Calculated properties

We ran DFT-HSE06 on a vacancy of B next to interstitial H in h-BN (P63/mmc) (at the measured lattice, charge 0, spin 1, about C2v symmetry, nucleus: B with 3 N at 1.40 to 1.45 Å, 1.4 Å from the atom with the most spin, mean of 2 alike, the lower in isotropic coupling's size of 2 such) (remark: in a test radical the isotropic part was over 25% off the all-electron value) and found that its principal ¹¹B hyperfine value (smallest in size) is 0.46 MHz, its principal ¹¹B hyperfine value (middle in size) is -8.62 MHz, its principal ¹¹B hyperfine value (largest in size) is -11.2 MHz and its core-polarization part of the isotropic ¹¹B hyperfine coupling is 0.37 MHz. We ran DFT-HSE06 on B on the C site in 3C-SiC (3C polytype, charge 0, spin 1/2, about C1 symmetry, nucleus: B with 4 Si at 1.92 to 2.02 Å, part of the defect and with the most spin) (remark: in a test radical the isotropic part was over 25% off the all-electron value) and found that its principal ¹¹B hyperfine value (smallest in size) is -14.9 MHz, its principal ¹¹B hyperfine value (middle in size) is -15.2 MHz, its principal ¹¹B hyperfine value (largest in size) is 55.0 MHz and its core-polarization part of the isotropic ¹¹B hyperfine coupling is -30.0 MHz.